Formula; Symmetry; System; Method; Result; expt.
Zr2HfS6; I4/mmm; at 6 GPa; WC; density of states within about 0.2 eV of the Fermi level 0.193 states/eV per atom; -
monoclinic ordered Mg0.25Cd0.5Zn0.25O; #6; -0.8% (100) biaxial strain; GGA-PBEsol; "longest distance from Cd to its first shell of neighbours 2.224 Å; strain normal to the (100) plane 1.336 %"; -
CdHgZn2S4; P3m1; -1% biaxial strain in the (0001) plane; HSE; calculated smallest direct gap 1.665 eV; -
hexagonal indium nitride (InN); #194; -; rev-vdW-DF2; bulk modulus 150 GPa; InN (wurtzite, P63mc): bulk modulus 125.5 GPa (X-ray diffraction)
trigonal ordered GaTe0.5Se0.5; #164; -0.75% [1-100] uniaxial strain; MACE-MPA-0+D3(BJ) (machine-learned potential); "energy relative to the unstrained cell 0.296 meV/atom; uniaxial stress, positive in tension -0.470 GPa"; -
orthorhombic ordered SrZr0.5Ti0.5O3; #38; -; GGA-PBEsol; volume 13.0 Å³ per atom; -
ReNbS2Te2; -; sheet; GGA-PBEsol; calculated band gap 0.80 eV; -
trigonal AlAgCu2; #164; -; EAM (force field); bulk modulus 98 GPa; -